tetragonal MnCo3Al4 [P4/mmm]
functional: r²SCAN
local magnetic moment on Mn: 2.78 μ_B

orthorhombic Rb3NaPb4 [Cmcm]
functional: r²SCAN
energy separation between the two highest valence bands: 0.01 eV

triclinic CoRuF6 [P1]
functional: r2SCAN+U
elastic constant C44: 21.3 GPa
elastic constant C55: 41.2 GPa
elastic constant C66: 49.3 GPa
elastic constant C14: -2.6 GPa
elastic constant C15: 1.6 GPa
elastic constant C16: -4.7 GPa

tetragonal Sr2Pt4InAl3 [P-4m2]
functional: r²SCAN
occupation n_3p per Al atom: 2.2
Al 3p-band center vs. EF (occupied states): -3.30 eV

tetragonal Sc2InAl [P4/mmm]
functional: r²SCAN
ρλ figure of merit along the worst transport axis: 18.7 ×10⁻¹⁶ Ω m²

orthorhombic Sr2LaPd4Ge4 [Immm]
functional: r²SCAN
elastic constant C44: 37.8 GPa
elastic constant C55: 34.7 GPa
elastic constant C66: 30.6 GPa

C12H15NO [P21]
functional: HSE
calculated minimum direct band gap: 5.10 eV
calculated band gap including spin-orbit coupling: 5.07 eV

monoclinic FrTaCl6 [C2/c]
functional: r2SCAN+rVV10
volume per atom: 29 A^3/atom

orthorhombic C3H6P2O3 [Pmn2_1]
functional: r2SCAN with spin–orbit coupling
spin splitting of the valence band: 0.00 meV
SOC-induced conduction-band spin splitting: 1 meV

cubic Cu3MgFe4O12 [Im-3]
functional: r2SCAN+U
fraction of incident sunlight absorbed by an opaque specimen: 68 %
luminous transmittance of a 10 nm thick film: 56 %
mean imaginary part of the interband dielectric function from 800 to 2500 nm: 11

hexagonal Cr2GaN [P6_3/mmc]
functional: r²SCAN
shear modulus G: 111 GPa
Young modulus: 268 GPa
lateral contraction ratio ν: 0.21
theoretical density: 6.70 g/cm^3
K: 151 GPa
elastic anisotropy (universal index): 0.09
measured: density = 6.82 g/cm³ (hexagonal, calculated from lattice parameters)

tetragonal RbSn2BrCl4 [I4/mcm]
functional: r2SCAN+rVV10
electron effective mass in the ab plane: 0.27 m_0

trigonal RbCaSbCl6 [P312]
functional: r2SCAN+rVV10
electron effective mass in the ab plane: 1.5 m_0
electron effective mass along the c axis: 1.1 m_0

trigonal Cs3As5O9 [P31m]
functional: r²SCAN
enthalpy of formation: -1.5 eV/atom

CsNaHfS3 [Cmcm]
functional: r2SCAN with spin–orbit coupling
spin splitting of the valence band: 0.00 meV
valence-band spin-splitting strength αv: 0.00 eV Å
SOC-induced conduction-band spin splitting: 0.00 meV
k-linear conduction-band spin-splitting coefficient: 0.00 eV Å

orthorhombic ReSe2Cl12 [Fdd2]
functional: r2SCAN+rVV10 shifted to the HSE06 gap
calculated absorption onset energy minus bandgap: 0.05 eV
energy at which direct absorption first reaches 10 per micrometre: 3.19 eV
α_dir(589 nm): 0.00 per μm
ideal solar conversion efficiency of a 0.5 micron thick PV cell without phonon-assisted absorption: 8.6 %

orthorhombic HgZnTe2 [Pmn2_1]
functional: r2SCAN+rVV10
B/G ratio: 2.65
speed of longitudinal sound waves: 3.18 km/s
shear wave velocity: 1.59 km/s
mean sound speed: 1.79 km/s
characteristic Debye temperature Θ: 169 K
minimum phonon thermal conductivity: 0.36 W/m·K

tetragonal Li2VPN4 [I-4]
functional: r²SCAN
first-neighbor distance r(P–N): 1.64 Å
first-neighbor distance r(V–N): 1.80 Å
first-neighbor distance r(Li–N): 2.10 Å

orthorhombic Ti2GaSi [Amm2]
functional: r²SCAN
occupation n_3d per Ti atom: 3.0
Ti 3d-band center vs. EF (occupied states): -1.60 eV
occupation n_4s per Ga atom: 1.1
Ga 4s-band center vs. EF (occupied states): -7.06 eV
occupation n_4p per Ga atom: 2.5
Ga 4p-band center vs. EF (occupied states): -3.17 eV

cubic NiRh2Se4 [Fd-3m]
functional: HSE
calculated band-gap energy: 0.0 eV

tetragonal Rb4GeSe4 [P4_2/nmc]
functional: HSE
calculated minimum direct band gap: 2.85 eV
calculated band gap including spin-orbit coupling: 2.80 eV

monoclinic Ca2TeO5 [P2_1/c]
functional: r²SCAN
electron effective mass m*: 0.63 m_0

tetragonal Rb3Hg2Cl5F2 [I4/mmm]
functional: r2SCAN+rVV10
first-neighbor distance r(Hg–F): 2.20 Å
first-neighbor distance r(Rb–F): 2.61 Å
first-neighbor distance r(Hg–Cl): 2.63 Å
first-neighbor distance r(Rb–Cl): 3.34 Å

Sr3Cr2HfO9 [C2]
functional: r2SCAN+U
antiferromagnetic transition temperature: 89 K
mean-field transition temperature TMF: 166 K
ΘCW: 2.3 K
magnon bandwidth: 73 meV
highest magnon speed: 14 km/s
lowest magnon velocity: 5.5 km/s